crystal  case  theory  remark  result
atomic H adsorbed on Al/Rh-terminated RhAl(110) precovered with 3.0 Cl per nm²  1.01 nm² cell  optB88-vdW//rev-vdW-DF2  the same calculation in rev-vdW-DF2 missed its lab check on clean surfaces  formation energy referenced to gas-phase H2 -0.46 eV; shift in adsorption energy vs. the clean surface (positive if weaker) -0.03 eV
Al(CH3)2Cp adsorbed on Al/Ru-terminated RuAl(110)  -  RPBE//rev-vdW-DF2  the same calculation in rev-vdW-DF2 missed its lab check; an adsorbate's ring lies on the surface, and has nearly left its metal; some starts fell apart, so it may be short-lived  formation energy (against Al(CH3)2Cp(g)) -1.01 eV; energy of formation from Al(s), CH4(g) and H2(g) 6.80 eV
CH3NHCH on Co/Si-terminated CoSi2(110)  -  RPBE//rev-vdW-DF2  the same calculation in rev-vdW-DF2 missed its lab check  formation energy relative to CH4(g), NH3(g) and H2(g) 2.49 eV
S_O near the a-HfO2/monolayer WS2 interface  1.3 Å into the amorphous HfO2 from interface 1, at a site bonded to 3 Hf, Fermi level at the VBM of monolayer WS2, against orthorhombic S8 and O2 molecules  r²SCAN+rVV10  one site in one model; includes a wider rearrangement of the stack; not checked against measurements  ΔHf (q = +2) 2.07 eV
near-interfacial C_i defect in an a-Al2O3/a-InGaZn4O7 stack  1.3 Å into the amorphous Al2O3 from interface 2, bonded to 2 O + 1 Zn at charge +2, bonded to 1 Al + 1 In + 2 O at charge 0, Fermi level at the VBM of amorphous InGaZn4O7, against graphite  HSE06 hybrid DFT  one site in one model; includes a wider rearrangement of the stack; not converged with the cell's size; not checked against measurements  ΔHf (q = +1) 1.55 eV; ΔHf (q = 0) 4.05 eV
Al(ads) on Pt(111)  -  r²SCAN+rVV10//rev-vdW-DF2  the same calculation in rev-vdW-DF2 missed its lab check  ΔEf (reference: Al(s)) -1.67 eV
the Ir adatom on fcc Ir(210)  ideal cut  r2SCAN meta-GGA  not checked against measurements; this ideal face wouldn't be stable in equilibrium  formation energy E_f, bulk reference -0.20 eV
near-interface O vacancy in a-SiO2/β-Ga2O3(010)  2.4 Å into the β-Ga2O3 from interface 1, at a site bonded to 4 Ga, Fermi level at the VBM of β-Ga2O3, against O2 molecules  HSE06 hybrid DFT  one site in one model; not checked against measurements  ΔHf (q = +2) -2.62 eV; ΔHf (q = +1) 1.08 eV; ΔHf (q = 0) 4.01 eV
interstitial H defect in the near-interface region of a SiO2/4H-SiC(11-20) stack  2.2 Å into amorphous SiO2 from interface 1, bonded to 1 O at charge +1 and to 1 O at charge -1, EF at the VBM of 4H-SiC, relative to H2 molecules  r2SCAN meta-GGA  one site in one model; the defect moves or rebonds away from this site; the H stays a proton, with its electrons on the stack's own atoms; not checked against measurements  ΔHf (q = 0) -0.45 eV
PH2 adsorbed on Al/Cu-terminated θ-CuAl2(101)  -  rev-vdW-DF2  this method missed its lab check  formation energy ΔEf with respect to gaseous PH3 and H2 -0.81 eV
interstitial O near the interface of Al2O3 on 4H-SiC(0001)  5.2 Å into the amorphous Al2O3 from interface 2, the C face, (000-1), of 4H-SiC against Al2O3, bonded to 2 Al at charge 0, bonded to 3 Al at charge -2, Fermi level at the VBM of 4H-SiC, against O2 molecules  HSE06 hybrid DFT  one site in one model; the defect moves or rebonds away from this site; not checked against measurements  ΔHf (q = 0) 0.53 eV
CH3O adsorbed on Ru(10-15) precovered with 8.9 CO per nm²  1.35 nm² cell  optB88-vdW//rev-vdW-DF2  the same calculation in rev-vdW-DF2 missed its lab check on clean surfaces; the layer rearranges into a higher form than its reference, and a lower one may exist; the search may have missed a lower arrangement of the layer  formation energy relative to CH4(g), H2O(g) and H2(g) 0.13 eV; shift in adsorption energy vs. the clean surface (positive if weaker) 0.25 eV
oxygen vacancy in amorphous In–Sn–O (In:Sn = 9:1)  mean of 8 O sites each with 4 In nearest neighbours, EF = E_CBM, ½O2 reference  HSE06 hybrid DFT  a learned potential made the glass; not checked against measurements  charged-state formation energy (q = +2) 1.66 eV
interstitial H near the interface of amorphous Al2O3 on ZnO(11-20)  1.8 Å into the amorphous Al2O3 from interface 1, bonded to 1 O at charge +1, bonded to 1 Al at charge -1, Fermi level at the VBM of ZnO, against H2 molecules  r2SCAN meta-GGA  one site in one model; not checked against measurements  ΔHf (q = 0) 2.27 eV; ΔHf (q = -1) 3.10 eV
SiHCl2 adsorbed on Si-terminated NiSi2(111) precovered with 8.7 Cl per nm²  slab cell with a surface area of 1.15 nm²  RPBE//rev-vdW-DF2  the same calculation in rev-vdW-DF2 missed its lab check on clean surfaces; the surface itself rearranges; an adsorbed state may be short-lived  formation energy relative to HCl(g), SiH4(g) and H2(g) 0.54 eV; shift in adsorption energy vs. the clean surface (positive if weaker) 2.18 eV
O_ad on acac/Mo(321) with an acac areal density of 1.8 nm⁻²  1.67 nm² cell, acac: acetylacetonate  r²SCAN+rVV10//rev-vdW-DF2  the same calculation in rev-vdW-DF2 missed its lab check on clean surfaces; the layer has a lower arrangement that the search missed  formation energy ΔEf with respect to gaseous H2O and H2 -2.02 eV
CCHCHCHC on the Al-precovered (15.6 atoms nm⁻²), Al/Ir-terminated IrAl(110) surface  slab cell with a surface area of 1.02 nm²  rev-vdW-DF2  this method missed its lab check on clean surfaces  formation energy ΔEf with respect to gaseous CH4 and H2 5.90 eV; shift in adsorption energy vs. the clean surface (positive if weaker) 0.23 eV
CH2CH2OH adsorbed on Rh(111) with an F precoverage of 9.9 nm⁻²  slab cell with a surface area of 1.01 nm²  optB88-vdW//rev-vdW-DF2  the same calculation in rev-vdW-DF2 missed its lab check on clean surfaces  formation energy relative to CH4(g), H2O(g) and H2(g) 0.79 eV; shift in adsorption energy vs. the clean surface (positive if weaker) -0.56 eV
H interstitial near the Si(111) interface with Si3N4  d = 0.6 Å from interface 1 into the a-Si3N4, q = +1: bonded to 1 N, q = -1: bonded to 1 Si, Fermi level at the valence-band maximum of Si, relative to H2 molecules  HISS  one site in one model; not checked against measurements  ΔHf (q = -1) 2.10 eV
Mo(CO)4 on the Mo/Si-terminated (110) surface of tetragonal MoSi2  -  rev-vdW-DF2  this method missed its lab check; a ligand is bound by another atom than usual  formation energy referenced to solid Mo and gas-phase CH4, H2O and H2 5.02 eV
near-interfacial H_i defect in an a-ZrO2/a-Al2O3 stack  site in a-Al2O3 at 1.4 Å from interface no. 2, bound to 1 O in the +1 state and to 1 Zr in the -1 state, Fermi energy at the a-ZrO2 valence band edge, vs. H2 molecules  HSE06 hybrid DFT  one site in one model; not checked against measurements  ΔHf (q = -1) 4.69 eV
CH2C(C)CH2 surface species on a NiAl(100) slab with aluminum termination  -  r²SCAN+rVV10//rev-vdW-DF2  the same calculation in rev-vdW-DF2 missed its lab check  formation energy ΔEf with respect to gaseous CH4 and H2 3.47 eV
O_i near the m-HfO2(001)/a-SiO2 interface  0.1 Å into the monoclinic HfO2 from interface 1, bonded to 1 O at charge +2, bonded to 2 Si at charge -2, Fermi level at the VBM of monoclinic HfO2, against O2 molecules  HSE06 hybrid DFT  one site in one model; its depth differs with its charge; not checked against measurements  ΔHf (q = +1) -0.17 eV
aluminum vacancy near the Al2O3/Al0.25Ga0.75N(0001) interface  0.8 Å into the Al0.25Ga0.75N from interface 1, the Ga face, (0001), of Al0.25Ga0.75N against Al2O3, at a site bonded to 3 N + 1 O, Fermi level at the VBM of Al0.25Ga0.75N, against fcc Al  HSE06 hybrid DFT  one site in one model; a broken-symmetry spin state; a hybrid's energy for a metal is a doubtful reference; not checked against measurements  ΔHf (q = 0) 9.53 eV
silicon vacancy (V_Si) near the interface of SiO2 with (110)-oriented Si0.75Ge0.25 coherently strained to silicon  d = 2.9 Å from interface 1 into Si0.75Ge0.25, Ge_2Si_2 coordination, Fermi level at the Si0.75Ge0.25 valence-band maximum, Si reference  r2SCAN meta-GGA  one site in one model; the carrier is trapped on other atoms nearby; not checked against measurements  ΔHf (q = -1) 3.38 eV
substitutional indium (In_Si) near the interface in an amorphous SiO2-on-InGaZnO4 stack, both layers amorphous  2.1 Å into the amorphous SiO2 from interface 2, at a site bonded to 4 O, Fermi level at the VBM of amorphous InGaZnO4, against tetragonal In and Si  HSE06 hybrid DFT  one site in one model; includes a wider rearrangement of the stack; not converged with the cell's size; a hybrid's energy for a metal is a doubtful reference; not checked against measurements  ΔHf (q = +1) 4.49 eV; ΔHf (q = 0) 5.97 eV; ΔHf (q = -1) 6.82 eV
an interstitial N2 molecule in amorphous In-Ga-Zn oxide (In:Ga:Zn = 2:2:1)  at a site beside a void where it rests at charge 0 as an N2 molecule, with N bonded to no metal, and N bonded to no metal, Fermi level at the conduction band minimum, against N2 gas  DD-PBE0  a learned potential made the glass; not checked against measurements; without dispersion; one site in one model; includes a lasting rearrangement of the glass  charged-state formation energy (q = 0) 1.18 eV
interstitial O near the interface of amorphous Al2O3 on amorphous InGaZnO4  3.0 Å into the amorphous InGaZnO4 from interface 2, bonded to 1 In + 1 O + 1 Zn at charge 0, bonded to 1 Al + 2 In + 1 Zn at charge -2, Fermi level at the VBM of amorphous InGaZnO4, against O2 molecules  r2SCAN meta-GGA  one site in one model; includes a wider rearrangement of the stack; not converged with the cell's size; its depth differs with its charge; not checked against measurements  ΔHf (q = -2) 1.99 eV
H_i in a-In-Sn-Zn-O (In:Sn:Zn = 4:1:1)  site-averaged, EF at the CBM, relative to ½H2  HSE06 (relaxed in HSE06)  a learned potential made the glass; not checked against measurements  charged-state formation energy (q = +1) -1.13 eV; E_f (q = -1, hydride only at q = -1) 1.52 eV
SiH2Cl(ads) on Mo3Si(110) (Si-term., 3.0 CO/nm² preadsorbed)  slab cell with a surface area of 1.35 nm²  RPBE//rev-vdW-DF2  the same calculation in rev-vdW-DF2 missed its lab check on clean surfaces  formation energy relative to SiH4(g), HCl(g) and H2(g) -1.26 eV; shift in adsorption energy vs. the clean surface (positive if weaker) 0.09 eV
Hf on Al's site near the interface of amorphous HfO2 on amorphous Al2O3  1.1 Å into the amorphous Al2O3 from interface 1, at a site bonded to 5 O, Fermi level at the VBM of amorphous HfO2, against hcp Hf and fcc Al  HISS  one site in one model; a hybrid's energy for a metal is a doubtful reference; not checked against measurements  ΔHf (q = +1) -5.11 eV; ΔHf (q = 0) 0.70 eV
Hf substituting for Si near the interface of orthorhombic-phase Hf0.5Zr0.5O2(100) on amorphous SiO2  2.1 Å into the amorphous SiO2 from interface 2, at a site bonded to 4 O, Fermi level at the VBM of orthorhombic Hf0.5Zr0.5O2, against hcp Hf and Si  HSE06 hybrid DFT  one site in one model; includes a wider rearrangement of the stack; its depth differs with its charge; a hybrid's energy for a metal is a doubtful reference; not checked against measurements  ΔHf (q = +2) -4.33 eV